Calculated properties

Sc4ZnS2 (space group Cmcm) by DFT-r2SCAN → reflectance (450 nm) 38 %, reflectance (550 nm) 45 %, reflectance (633 nm) 49 %, reflectance (650 nm) 49 %
Pt6Zn5In (space group Immm) by DFT-r2SCAN → reflectance (450 nm) 49 %, reflectance (550 nm) 54 %, reflectance (633 nm) 57 %, reflectance (650 nm) 58 %
TaMoPt6 (space group Pmm2) by DFT-r2SCAN → reflectance (450 nm) 60 %, reflectance (550 nm) 56 %, reflectance (633 nm) 58 %, reflectance (650 nm) 58 %
La2Ir7Al12 (space group P-6) by DFT-r2SCAN → reflectance (450 nm) 45 %, reflectance (550 nm) 47 %, reflectance (633 nm) 50 %, reflectance (650 nm) 51 %
TaV5Pt2 (space group P-4m2) by DFT-r2SCAN → reflectance (450 nm) 62 %, reflectance (550 nm) 66 %, reflectance (633 nm) 67 %, reflectance (650 nm) 67 %
La2Rh2Cu (space group C2/c) by DFT-r2SCAN → reflectance (450 nm) 52 %, reflectance (550 nm) 52 %, reflectance (633 nm) 53 %, reflectance (650 nm) 53 %
Y4Rh2CuGa (space group P4/mmm) by DFT-r2SCAN → reflectance (450 nm) 37 %, reflectance (550 nm) 35 %, reflectance (633 nm) 42 %, reflectance (650 nm) 44 %
Mg4Ni3In8 (space group P-4m2) by DFT-r2SCAN → reflectance (450 nm) 72 %, reflectance (550 nm) 71 %, reflectance (633 nm) 76 %, reflectance (650 nm) 77 %
Pt4GaGe (space group P4/mmm) by DFT-r2SCAN → reflectance (450 nm) 47 %, reflectance (550 nm) 64 %, reflectance (633 nm) 62 %, reflectance (650 nm) 62 %
TaMoGaC (space group P-6m2) by DFT-r2SCAN → reflectance (450 nm) 48 %, reflectance (550 nm) 50 %, reflectance (633 nm) 49 %, reflectance (650 nm) 50 %
Zr6TaZn5 (space group Immm) by DFT-r2SCAN → reflectance (450 nm) 54 %, reflectance (550 nm) 54 %, reflectance (633 nm) 53 %, reflectance (650 nm) 53 %
TiPdGe (space group P-62m) by DFT-r2SCAN → reflectance (450 nm) 47 %, reflectance (550 nm) 51 %, reflectance (633 nm) 49 %, reflectance (650 nm) 51 %